First-principles data

DFT-LDA predicts that Cu2InAlTe4 [I-4] (+2.4% uniaxial strain along [110], other dimensions held) (remark: doubtful: the gap is so narrow that the bands may be inverted) has a hole effective mass m<sub>h</sub>* harmonically averaged over directions of 0.106 m_0.

GGA-PBE predicts that AuCuI2 [P3m1] has a hole effective mass m<sub>h</sub>* harmonically averaged over directions of 0.217 m_0.